Calculated properties

| formula | symmetry | system | method | remark | result |
|---|---|---|---|---|---|
| a-HfO₂/a-In₃GaZn₂O₈ interface with a nearby oxygen vacancy | - | 4.0 Å deep in a-In₃GaZn₂O₈ from interface 1, bonded to 3 In and 1 Zn, for EF at the valence band edge of a-In₃GaZn₂O₈ and O₂ molecules as the reservoir | r2SCAN meta-GGA | one site in one model; the defect moves or rebonds away from this site; a lower structure may be missing; not checked against measurements | formation energy (q = +2) -0.14 eV |
| N_O in amorphous In-Ga oxide (In:Ga = 1:2) | - | - | HISS | a learned potential made the glass; not checked against measurements, and a related check on crystals missed; a single hole may be bound too weakly | standard deviation over sites of the effective correlation energy U 1.20 eV |
| cubic In₂O₃ | - | fluorine on the oxygen site neighboring a missing indium atom, charge -1, spin 1/2, on the In site with 6 O at a mean 2.19 Å, about C1 symmetry, nucleus: In with 6 O at 2.13 to 2.26 Å, 4.76 Å from the atom with the most spin | HSE06 hybrid DFT | this charge is never the stable one; the isotropic part lacks core polarization | ¹¹⁵In HFC tensor principal value closest to zero -22.1 MHz; intermediate-magnitude principal value of the ¹¹⁵In hyperfine tensor -26.5 MHz; A(¹¹⁵In) principal value (largest in magnitude) -26.7 MHz |
| monoclinic HfO2 | P21/c | vacancy of O, charge +1, spin 1/2, on the O site with 3 Hf at a mean 2.08 Å, about C1 symmetry, nucleus: O with 4 Hf at 2.11 to 2.31 Å, 4.41 Å from the atom with the most spin | PBEsol on HSE06 geometries | - | isotropic ¹⁷O HFCC -11.2 MHz; uniaxial hyperfine constant b of the oxygen-17 nucleus (A∥ = a + 2b) -3.92 MHz; quadrupolar coupling constant χ of oxygen-17 -0.72 MHz; integrated spin magnetization in the atom's Voronoi volume 0.064 electrons |
| a free-standing (110) film of 6 cation layers cut from tetragonal (P42/nmc) ZrO2 | - | indexed on a 3.6 × 3.6 × 5.2 Å cell, with 2 × (O replaced by 2 F) on each face per 26 Å² cell | one-shot HSE06 on r2SCAN+rVV10 orbitals and geometries | not checked against measurements | energy of the parent bulk crystal relative to the bulk monoclinic (P21/c) phase 96.6 meV per cation |
| decomposition of adsorbed Al(N(CH₃)₂)Cl₂ to surface-bound Al(N(CH₃)₂)Cl and one Cl adatom on the Al-terminated (110) surface of Al₃Ta | - | - | RPBE//rev-vdW-DF2 | this method puts whole depositions too far uphill | ΔE_rxn (species adsorbed separately) 0.37 eV |
| bond scission of adsorbed BHF that gives BH* and F* on molybdenum (111) | - | - | RPBE//rev-vdW-DF2 | - | activation energy (Ea) relative to the adsorbed reactant state 0.33 eV |
| clean (111) surface of platinum | - | MoCl5 adsorbed on a full inhibitor layer of (dimethylamino)trimethylsilane (bound by SiMe3(NMe2) → SiC5H14N* + ½ H2; 1.8 per nm²), less one molecule per cell,, 1.67 nm² supercell | r2SCAN+rVV10 | - | nearest-neighbor distance from the molecule's Cl to surface Pt 2.40 Å; nearest-neighbor distance from the molecule's Mo to surface Pt 2.53 Å; z(Mo, precursor) − z(top heavy atom, undisturbed layer) -2.7 Å; adsorbate net charge from Bader analysis -0.62 e |
| otherwise Cl-covered Si(001)-2×1 | - | reaction C2H4(g) → C2H4* (addition to dangling bonds; one C atom bonds to each site) at the two atoms of one dimer (bare Si and bare Si), 2.36 nm² cell | transition-state theory on HSE06-D3(BJ)//r2SCAN+rVV10 with a ωB97M-V cluster correction | r2SCAN+rVV10 missed its lab check on barriers | log10(k/s⁻¹) from the adsorbed state at 400 °C 11.3; log10(k/s⁻¹) from the adsorbed state at 600 °C 11.5; log10(k/s⁻¹) from the adsorbed state at 800 °C 11.7; log10(k/s⁻¹) from the adsorbed state at 1000 °C 11.8 |
| Cu | Fm-3m | freestanding 0.76-nm-thick (110)-oriented thin film, 6 atomic layers thick, top surface covered by an ordered nitrogen overlayer at 5.5 atoms nm⁻², T = 300 K, current ∥ [1-10] | RPBE on rescaled r2SCAN geometries | not checked against measurements | ballistic conductance per unit width 4.05 G₀/nm; ballistic conductance per unit area 0.402 ×10¹⁵ S/m²; ballistic G/A as a fraction of the bulk value 0.360; CRTA conductivity divided by the bulk value at identical τ 0.194; ballistic conductance ratio G/G_clean (same crystallographic direction) 0.325 |
| amorphous indium-zinc oxide (1:1 In:Zn) | - | O atom (bonded to 4 In; 3.12 Å from the defect) at interstitial H (charge -1; as H on metal; nearest metals In at 1.8 Å, In at 2.0 Å, In at 2.9 Å, In at 2.9 Å and In at 3.0 Å) | LAK on r2SCAN geometries | such values missed their lab check; a learned potential made the glass; usually not the lowest form at this charge | oxygen-17 quadrupolar coupling C_Q -2.25 MHz |
| CaF2 | Fm-3m | Sc on Ca's site | HSE06 hybrid DFT | less sure for a partly filled d or f shell; the host's gap may be too narrow; this method missed its lab check | (0/+) defect level above the top of the valence band 7.59 eV; (0/+) defect level below the bottom of the conduction band 1.86 eV |
| amorphous indium-zinc oxide (1:3 In:Zn) | - | Zn atom (bonded to 4 O at 1.92 to 2.01 Å), no defects, quench #3 | r2SCAN meta-GGA | such values missed their lab check; a learned potential made the glass; the sign means little, as η is near 1 | ⁶⁷Zn NMR quadrupolar coupling parameter C_Q 13.8 MHz; asymmetry ηQ of the quadrupole coupling tensor 0.92 |
| amorphous MoO₃ with an OH density of 4.1 nm⁻², as a model of native Mo oxide | - | reaction O-H* + HfCp(OMe)3 → O-Hf(OMe)3* + CpH (HfCp(OMe)3 = (cyclopentadienyl)trimethoxohafnium), lateral cell area 1.46 nm², under 10 Pa of gas | transition-state theory on rev-vdW-DF2//r2SCAN+rVV10 | this method missed its lab check on sticking probabilities; includes a rearrangement of the surface; one patch of a glass that a learned potential made; with estimated vibrations | log10 of net reaction events per site per second at 150 °C, disregarding competing reactions 3.6; log10 of net reaction events per site per second at 250 °C, disregarding competing reactions 2.8; log10 of net reaction events per site per second at 350 °C, disregarding competing reactions 1.6; log10 of net reaction events per site per second at 450 °C, disregarding competing reactions 0.7 |
| the reaction N2H4* + F* → NH2NH* + HF* on Ru(0001) | - | - | harmonic transition-state theory on r2SCAN+rVV10//rev-vdW-DF2 | the same calculation in rev-vdW-DF2 missed its lab check on barriers; a lower minimum lies just before the saddle | log10 of the forward rate constant in s⁻¹ at 200 °C, per site at unit coverages 7.9; log10 of the forward rate constant in s⁻¹ at 300 °C, per site at unit coverages 8.9; log10 of the forward rate constant in s⁻¹ at 400 °C, per site at unit coverages 9.5 |
| bare Ru(0001) versus methylated amorphous SiO2 (a model of SiOCH), with 2.8 Si-CH3 and 1.4 OH per nm² | - | initial uptake of bis(ethylcyclopentadienyl)ruthenium after the inhibitor hexafluoroacetylacetone (enol) (100 Pa; a layer with a one-molecule gap in each cell wherever it stays), precursor at 10 Pa | transition-state theory on r2SCAN+rVV10 (no better than guessing on published processes) | this method missed its lab check on sticking probabilities; first steps on ideal surfaces, not a film's selectivity; one patch of a glass that a learned potential made; the limits are for a further step that takes 1 s or no time; the slab may have a lower form; this approach missed its lab check on selectivity; uptake on Ru(0001) may be too high; uptake on SiOCH may be too high | lower limit of log10 of the uptake-rate ratio Ru(0001)/SiOCH at 150 °C 18.8; maximum log10 ratio of uptake rates, Ru(0001) over SiOCH, at 150 °C (upper bound) 22.8 |
| ZnTe | F-43m | Fe on Zn's site | r2SCAN+rVV10 with HSE06 band edges | such peaks were too low in GaN; this method missed its lab check on levels | free-to-bound emission peak (radiative hole capture, initial q = -1) 1.40 eV |
| t-Hf₀.₅Zr₀.₅O₂:Sc (P42/nmc) with 6.25% Sc on the cation sublattice and 1.56% charge-compensating V_O on the O sublattice | - | in-plane lattice fixed to the polar phase's (111) plane at +2% biaxial strain, most stable orientation of this phase, one Hf₁₅Zr₁₅Sc₂O₆₃ special quasirandom structure | GGA-PBEsol | the same calculation in r2SCAN+rVV10 missed its lab check; the tetragonal cell is distorted, and is tetragonal only on average | energy referenced to the polar Pca21 film 14.0 meV per formula unit |
| glassy Ga₂O₃ | - | O atom (bonded to 3 Ga; 2.73 Å from the defect) at interstitial H (charge -1; as H on metal; nearest metals Ga at 1.6 Å, Ga at 2.2 Å, Ga at 2.5 Å, Ga at 2.6 Å and Ga at 3.2 Å) | HSE06 on r2SCAN geometries | such values missed their lab check; a learned potential made the glass; usually not the lowest form at this charge; includes a lasting rearrangement of the glass | oxygen-17 quadrupolar coupling C_Q 3.51 MHz |
| added Mg atom in a-SiO₂ | - | q = 0, ensemble mean over amorphous models, lowest-energy site in each | r2SCAN meta-GGA | this method missed its lab check; a learned potential made the glass | nearest-neighbor distance of Mg 1.83 Å |
| SiO₂/Ge(001) | - | model's 4 O atoms bonded to two Ge in the amorphous SiO2 in a stack | PBEsol on HSE06 geometries | atoms' shifts narrowly missed their lab check; one small model of the interface | average initial-state oxygen 1s core-level binding energy shift with respect to the mean line position within the amorphous SiO₂ 0.06 eV; minimum O 1s binding energy shift without final-state screening, measured from the average line inside the amorphous SiO₂ -0.04 eV; highest initial-state O 1s binding energy shift with respect to the average inside the a-SiO₂ 0.12 eV |
| amorphous WO₃ with an OH density of 4.1 nm⁻², as a model of native W oxide | - | reaction O-H* + RuCpEt(CO)2 → O-Ru(C5H5)(CO)2* + C2H6 (RuCpEt(CO)2 = dicarbonyl(cyclopentadienyl)(ethyl)ruthenium), 1.46 nm² supercell | r2SCAN+rVV10 | not checked against measurements; one patch of a glass that a learned potential made | energy of the adsorbed products relative to the separated reactants -1.84 eV; reaction energy between isolated reactants and isolated products -1.54 eV; product desorption energy 0.30 eV |
| amorphous Si₃N₄ with surface densities of 4.3 NH₂ and 4.3 NH per nm² | - | reaction N-H* + Hf(NMe2)4 → N-Hf(NMe2)3* + HNMe2 (Hf(NMe2)4 = tetrakis(dimethylamido)hafnium) at a full inhibitor layer of 2,2,6,6-tetramethyl-3,5-heptanedione (enol) (bound by Hthd + NH2* → C11H19O2* + NH3; 1.7 per nm²), lateral cell area 1.16 nm², under 10 Pa of gas | transition-state theory on HSE06-D3(BJ)//r2SCAN+rVV10 | not checked against measurements; from a constrained structure, not a true saddle; its edge-sharing tetrahedra may be unusually reactive; one patch of a glass that a learned potential made; the final products' energy is unknown; the slab has a lower form; with estimated vibrations | log10 of net reaction events per site per second at 150 °C, disregarding competing reactions -73.0; log10 of net reaction events per site per second at 250 °C, disregarding competing reactions -60.3; log10 of net reaction events per site per second at 350 °C, disregarding competing reactions -51.7 |
| [Ge(HPO₄)(OH)₄]²⁻(aq) | - | trigonal bipyramidal, singlet, ligand bound by 1 phosphoryl O, protonated at phosphoryl O; ligand, in any protonation state: phosphate | ωB97M-V/SMD//B3LYP-D4 with no outer waters | - | Wiberg bond order from Ge to the ligand's phosphoryl O 0.48; lowest Ge–OH WBI 0.61; maximum Ge–OH Wiberg bond index 0.72 |
| rocksalt LaSb | Fm-3m | - | RPBE + Boltzmann transport with electron-phonon scattering | the same calculation in r2SCAN missed its lab check; without dispersion, so weakly bound layers or chains may lie too far apart | resistivity due to electron-phonon scattering at 295 K 80.3 μΩ-cm; electron mean free path λ at 295 K, from the ρλ product and the phonon-limited resistivity 21.1 nm |
| low-density a-InGaZnO₄ (ρ = 4.75 g/cm³) | - | Ga atom (bonded to 4 O at 1.83 to 1.86 Å) (the higher in coupling of 2 such), no defects, quench #8 | HSE06 on r2SCAN geometries | such values missed their lab check; a learned potential made the glass | ⁷¹Ga C_Q -7.2 MHz |
| reactant-complex minimum on the gas-phase potential energy surface for MoOF₄ + Si(NH₂)(OSiH₃)₃ → Mo(OSi(OSiH₃)₃)(NH₂)F₄ | - | singlet; second reactant: a molecular model of an amino group on oxide; surface modeled: silicon oxynitride | r2SCAN-D4//ωB97X-D3(BJ) | not checked against measurements | relative enthalpy ΔH at 298 K (isolated reactants taken as zero) -51.5 kJ mol⁻¹ |
| acetic acid adsorbed on bare C54-TiSi2(001) | - | 0.64 intact molecules per nm² | r2SCAN+rVV10 | the thin slab distorts; the surface is metastable, as it has a lower form | total Bader charge summed over the adsorbate atoms, net of nuclear charge -1.53 e; work function change upon adsorption -0.32 eV |
| non-polar orthorhombic (Pbcn) HfO2 with Si on 6.25% of the cation sites | - | clamped to the polar phase's (001) plane at +3% biaxial strain, in its own lowest orientation, one quasi-random Hf30Si2O64 cell | GGA-PBEsol | not checked against measurements | shortest axis of the pseudocubic unit cell 4.929 Å; intermediate axis length of the pseudocubic unit cell 5.137 Å; long-axis lattice parameter of the pseudocubic cell 5.423 Å |
| H impurity at the fcc Rh Σ9 (221)[1-10] symmetric tilt GB | - | interstitial occupancy, solute areal density of 1.15×10¹⁴ cm⁻² | r2SCAN meta-GGA | - | closest H-Rh approach 1.86 Å; H solute Bader net charge -0.09 e; GB expansion along the plane normal, referenced to the clean GB 0.02 Å |
| amorphous TiO₂ surface bearing 4.1 OH groups per nm² | - | HfCl4 adsorbed on a full inhibitor layer of (dimethylamino)trimethylsilane (bound by SiMe3(NMe2) + H* → SiC3H9* + C2H7N; 3.4 per nm²), less one molecule per cell,, 1.46 nm² supercell | transition-state theory on r2SCAN+rVV10 | not checked against measurements; one patch of a glass that a learned potential made; with estimated vibrations | activation energy for molecular desorption from the Arrhenius equation at 250 °C 1.81 eV; log10(A_des / s⁻¹) for molecular desorption at 250 °C 18.5; log10 of the first-order rate constant for molecular desorption in s⁻¹ at 150 °C -3.1; log10 of the first-order rate constant for molecular desorption in s⁻¹ at 250 °C 1.0; log10 of the first-order rate constant for molecular desorption in s⁻¹ at 350 °C 3.8 |
| amorphous In-Ga-Zn oxide (In:Ga:Zn = 1:1:2) | - | Zn atom (bonded to 4 O; 3.78 Å from the defect) at an O vacancy (charge 0; the missing O was bonded to 1 In, 1 Ga and 2 Zn; nearest metals Ga at 1.7 Å, Zn at 1.7 Å, In at 1.8 Å, Zn at 2.3 Å and In at 3.4 Å) | LAK on r2SCAN geometries | such values missed their lab check; a learned potential made the glass | ⁶⁷Zn NMR quadrupolar coupling parameter C_Q 34.7 MHz |